First-principles data

hydrogenated amorphous silicon (a-Si:H) containing 10% hydrogen (H₁₂Si₁₀₈ supercell), reaction Si-H + CH3OH → Si-OCH3 + H2 of one molecule with one Si-H bond, one 1.5 Å target bond screened for a low TS, attacked Si coordinated by H (1.50 Å), Si (2.35 Å), Si (2.45 Å) and Si (2.49 Å), leaving H coordinated by 1 Si; rev-vdW-DF2 on r²SCAN+rVV10 geometries (remark: barely checked against measurements; a learned potential made the glass; other bonds change too; some cells of the glass have a lower form; probably about 0.2 eV too low, to judge by coupled cluster on molecules; counted from a lower form of the glass); transition-state energy (relative to the free gas and the empty glass) 1.12 eV
hydrogenated a-SiC containing 42 atom % H (Si₄₀C₄₄H₆₀ supercell), reaction Si-CH3 + CH3OH → Si-OCH3 + CH4 of one molecule with one Si-CH3 bond, one Si–C site (1.87 Å) chosen for a low transition state, Si attacked and bonded to 1 H and 3 C, C leaving and bonded to 3 H and 1 Si at 107°, 112° and 114° to the bond; r²SCAN on r²SCAN+rVV10 geometries (remark: barely checked against measurements; the glass is a bond-switching model; probably about 0.2 eV too low, to judge by coupled cluster on molecules); transition-state energy (relative to the free gas and the empty glass) 2.05 eV; activation barrier (from the molecule's lowest state beside the bond) 1.78 eV
amorphous Al3O3N, reaction Al-O + H2 → Al-H + H-O of one molecule with one Al-O bond, at one 1.78 Å bond picked for a low product, with the attacked Al bonded to 4 O and 1 N, and the leaving O to 3 Al at angles of 131° and 134° to the bond; r²SCAN+rVV10 (remark: barely checked against measurements; a learned potential made the glass; other bonds change too; probably about 0.2 eV too low, to judge by coupled cluster on molecules; the search is unsure in glasses with a metal; the attacked bond doesn't fully break); transition-state energy (relative to the free gas and the empty glass) 1.66 eV; activation barrier (from the molecule's lowest state beside the bond) 0.95 eV
amorphous Si2N2O, reaction Si-O + CH3OH → Si-OCH3 + H-O of one molecule with one Si-O bond, mean over 3 typical bonds; PBE0-D3(BJ) on r²SCAN+rVV10 geometries (remark: barely checked against measurements; a learned potential made the glass; probably about 0.2 eV too low, to judge by coupled cluster on molecules; at some sites the attacked bond doesn't fully break; at some sites a higher saddle may lie on the way); transition-state energy (relative to the free gas and the empty glass) 3.28 eV
Na₂Si₂O₅ with an amorphous structure, reaction Si-O + HF → Si-F + H-O of one molecule with one Si-O bond, averaged over 3 representative bonds; PBE0-D3(BJ) on r²SCAN+rVV10 geometries (remark: barely checked against measurements; a learned potential made the glass; probably about 0.2 eV too low, to judge by coupled cluster on molecules; the search is unsure in glasses with a metal; at some sites a higher saddle may lie on the way); transition-state energy (relative to the free gas and the empty glass) 0.87 eV
MgSiO₃ with an amorphous structure, reaction Si-O + HBr → Si-Br + H-O of one molecule with one Si-O bond, lowest value found among bonds of this type; PBE0-D3(BJ) on r²SCAN+rVV10 geometries (remark: barely checked against measurements; a learned potential made the glass; probably about 0.2 eV too low, to judge by coupled cluster on molecules; the search is unsure in glasses with a metal; the molecule may have easier ways to react; a higher saddle may lie on the way); transition-state energy (relative to the free gas and the empty glass) 0.95 eV
GeSe₂ with an amorphous structure, reaction Ge-Se + HBr → Ge-Br + H-Se of one molecule with one Ge-Se bond, averaged over 3 representative bonds; r²SCAN+rVV10 (remark: barely checked against measurements; a learned potential made the glass; probably about 0.2 eV too low, to judge by coupled cluster on molecules; at some sites the attacked bond doesn't fully break; at some sites a higher saddle may lie on the way); transition-state energy (relative to the free gas and the empty glass) 0.99 eV; activation barrier (from the molecule's lowest state beside the bond) 0.93 eV
La₂Si₂O₇ with an amorphous structure, reaction La-O + CH3OH → La-OCH3 + H-O of one molecule with one La-O bond, attack at La in 8-fold O coordination, breaking a typical 2.64 Å bond to O, which has 1 Si and 3 La nearest neighbors and bond angles of 94°, 98° and 113° with that bond; PBE0-D3(BJ) on r²SCAN+rVV10 geometries (remark: barely checked against measurements; a learned potential made the glass; other bonds change too; probably about 0.2 eV too low, to judge by coupled cluster on molecules; the search is unsure in glasses with a metal); transition-state energy (relative to the free gas and the empty glass) 1.89 eV; activation barrier (from the molecule's lowest state beside the bond) 1.21 eV
GeSe with an amorphous structure, reaction Ge-Se + H2O → Ge-OH + H-Se of one molecule with one Ge-Se bond, averaged over 2 representative bonds; PBE0-D3(BJ) on r²SCAN+rVV10 geometries (remark: barely checked against measurements; a learned potential made the glass; probably about 0.2 eV too low, to judge by coupled cluster on molecules; many such bonds gave no path); transition-state energy (relative to the free gas and the empty glass) 1.59 eV
LaAlO₃ with an amorphous structure, reaction La-O + H2 → La-H + H-O of one molecule with one La-O bond, site: one bond selected for low TS energy, length: 2.79 Å, attacked La neighbours: 6 O, leaving O neighbours: 4 La, angles to the bond at O: 87°, 127°, 130°; rev-vdW-DF2 on r²SCAN+rVV10 geometries (remark: barely checked against measurements; a learned potential made the glass; probably about 0.2 eV too low, to judge by coupled cluster on molecules; the search is unsure in glasses with a metal; the attacked bond doesn't fully break); transition-state energy (relative to the free gas and the empty glass) 0.36 eV; activation barrier (from the molecule's lowest state beside the bond) 0.33 eV
In₂O₃ with an amorphous structure, reaction In-O + NH3 → In-NH2 + H-O of one molecule with one In-O bond, one typical reaction site, bond length 2.16 Å, first shell of the attacked In: 6 O, of the leaving O: 4 In at 100°, 110° and 127° to the bond; PBE0-D3(BJ) on r²SCAN+rVV10 geometries (remark: barely checked against measurements; a learned potential made the glass; other bonds change too; probably about 0.2 eV too low, to judge by coupled cluster on molecules; the search is unsure in glasses with a metal); transition-state energy (relative to the free gas and the empty glass) 2.31 eV
HfSiO₄ with an amorphous structure, reaction Hf-O + H2S → Hf-SH + H-O of one molecule with one Hf-O bond, r(Hf–O) = 2 Å, θ(Hf–O–Si) = 164°, one bond selected for low E_TS, attacked Hf CN = 6 (O), leaving O CN = 1 (Si) + 1 (Hf); PBE0-D3(BJ) on r²SCAN+rVV10 geometries (remark: barely checked against measurements; a learned potential made the glass; other bonds change too; probably about 0.2 eV too low, to judge by coupled cluster on molecules; the search is unsure in glasses with a metal; the attacked bond doesn't fully break; a higher saddle may lie on the way); transition-state energy (relative to the free gas and the empty glass) -0.37 eV; activation barrier (from the molecule's lowest state beside the bond) 0.74 eV
bond-switching model of amorphous SiO₂ at normal density, reaction Si-O + HBr → Si-Br + H-O of one molecule with one Si-O bond, lowest value found among bonds of this type; r²SCAN on r²SCAN+rVV10 geometries (remark: barely checked against measurements; the glass is a bond-switching model; probably about 0.2 eV too low, to judge by coupled cluster on molecules; the attacked bond doesn't fully break); transition-state energy (relative to the free gas and the empty glass) 0.94 eV
Nb₂O₅ with an amorphous structure, reaction Nb-O + H2 → Nb-H + H-O of one molecule with one Nb-O bond, averaged over 3 representative bonds; r²SCAN on r²SCAN+rVV10 geometries (remark: barely checked against measurements; a learned potential made the glass; probably about 0.2 eV too low, to judge by coupled cluster on molecules; the search is unsure in glasses with a metal; reducing the cations instead may be far more favourable; at some sites the attacked bond doesn't fully break; at some sites a higher saddle may lie on the way); transition-state energy (relative to the free gas and the empty glass) 1.86 eV
amorphous Si4O5N2, reaction Si-N + HBr → Si-Br + H-N of one molecule with one Si-N bond, at one 1.73 Å bond picked as typical, with the attacked Si bonded to 3 O and 1 N, and the leaving N to 3 Si at angles of 111° and 117° to the bond; PBE0-D3(BJ) on r²SCAN+rVV10 geometries (remark: barely checked against measurements; a learned potential made the glass; probably about 0.2 eV too low, to judge by coupled cluster on molecules; the highest of 2 saddles; the attacked bond doesn't fully break); transition-state energy (relative to the free gas and the empty glass) 1.97 eV; activation barrier (from the molecule's lowest state beside the bond) 2.43 eV
(111) surface of germanium with one H atop every top-layer Ge atom, etch step (*Ge)SiBr3 + Br(g) → *Ge• + SiBr4(g) (Br• breaking the last Si-Ge back bond, from the Si side), simulation cell with a 1.25 nm² cross-section parallel to the surface; r²SCAN+rVV10 (remark: this method missed its lab check on barriers; a barrierless path may exist; its electronic state is in doubt; semilocal DFT tends to lower or remove radicals' barriers; without the halogen atom's spin-orbit coupling); transition-state energy (relative to the separated reactants) -0.22 eV
GeO₂ with an amorphous structure, reaction Ge-O + HBr → Ge-Br + H-O of one molecule with one Ge-O bond, one representative site, d(Ge–O) = 1.74 Å, ∠Ge–O–Ge = 127°, attacked Ge bound to 4 O, leaving O to 2 Ge; PBE0-D3(BJ) on r²SCAN+rVV10 geometries (remark: barely checked against measurements; a learned potential made the glass; probably about 0.2 eV too low, to judge by coupled cluster on molecules; the attacked bond doesn't fully break; a higher saddle may lie on the way); transition-state energy (relative to the free gas and the empty glass) 0.77 eV; activation barrier (from the molecule's lowest state beside the bond) 1.24 eV
hydroxylated m-ZrO₂(-111), OH_br density = 4.5 nm⁻² (br = bridging), reaction O-H* + TaCl5 → O-TaCl4* + HCl (first ligand exchange), cell cross-section 1.33 nm² parallel to the surface; ωB97M-V//r²SCAN+rVV10 (remark: r2SCAN+rVV10 missed its lab check on barriers; the saddle covers only part of the step); transition-state energy (relative to the separated reactants) -2.32 eV; overall barrier (largest rise from any state to a later one, desorption included) 1.06 eV
β-Si₃N₄(0001) with OH and NH coverages of 6.0 and 6.0 nm⁻², etch step (*N)SiF3 + HF(g) + HF(g) → *NH + HF(g) + SiF4(g) (HF breaking the last Si-N back bond, with a second HF as the proton's relay; once the site has reacted with 2 HF), computational cell spanning 1.50 nm² in the surface plane; rev-vdW-DF2//r²SCAN+rVV10 (remark: r2SCAN+rVV10 missed its lab check on barriers; the surface is metastable, as it has a lower form); transition-state energy (relative to the separated reactants) 0.36 eV
amorphous SiBCN with 8% H (modelled as Si28B24N54C8H10), reaction Si-C + CH3OH → Si-OCH3 + H-C of one molecule with one Si-C bond, at one 1.9 Å bond picked as typical, with the attacked Si bonded to 3 N and 1 C, and the leaving C to 2 B and 2 Si at angles of 99°, 107° and 119° to the bond; PBE0-D3(BJ) on r²SCAN+rVV10 geometries (remark: barely checked against measurements; the glass is a bond-switching model; other bonds change too; this glass's gap and easiest reactions may be those of defects; probably about 0.2 eV too low, to judge by coupled cluster on molecules; the highest of 2 saddles); transition-state energy (relative to the free gas and the empty glass) 5.86 eV
SrTiO₃ with an amorphous structure, reaction Ti-O + NH3 → Ti-NH2 + H-O of one molecule with one Ti-O bond, averaged over 3 representative bonds; rev-vdW-DF2 on r²SCAN+rVV10 geometries (remark: barely checked against measurements; a learned potential made the glass; probably about 0.2 eV too low, to judge by coupled cluster on molecules; the search is unsure in glasses with a metal; at some sites the attacked bond doesn't fully break); transition-state energy (relative to the free gas and the empty glass) 2.04 eV
amorphous Si₃₀B₈O₇₂ (borosilicate glass, 4 B : 15 Si), reaction B-O + HCl → B-Cl + H-O of one molecule with one B-O bond, scission of one 1.37 Å bond chosen for its low-energy product, with 3 O around the attacked boron and 2 B subtending 130° at the leaving oxygen; r²SCAN on r²SCAN+rVV10 geometries (remark: barely checked against measurements; the glass is a bond-switching model; probably about 0.2 eV too low, to judge by coupled cluster on molecules); transition-state energy (relative to the free gas and the empty glass) 0.79 eV; activation barrier (from the molecule's lowest state beside the bond) 1.00 eV
amorphous AlN, reaction Al-N + H2S → Al-SH + H-N of one molecule with one Al-N bond, at one 1.84 Å bond picked for a low transition state, with the attacked Al bonded to 4 N, and the leaving N to 4 Al at angles of 87°, 119° and 125° to the bond; rev-vdW-DF2 on r²SCAN+rVV10 geometries (remark: barely checked against measurements; a learned potential made the glass; other bonds change too; probably about 0.2 eV too low, to judge by coupled cluster on molecules; the search is unsure in glasses with a metal; the attacked bond doesn't fully break); transition-state energy (relative to the free gas and the empty glass) 1.95 eV; activation barrier (from the molecule's lowest state beside the bond) 0.70 eV
GeS₂ with an amorphous structure, reaction S-S + HBr → S-Br + H-S of one molecule with one S-S bond, lowest value found among bonds of this type; PBE0-D3(BJ) on r²SCAN+rVV10 geometries (remark: barely checked against measurements; a learned potential made the glass; probably about 0.2 eV too low, to judge by coupled cluster on molecules); transition-state energy (relative to the free gas and the empty glass) 0.75 eV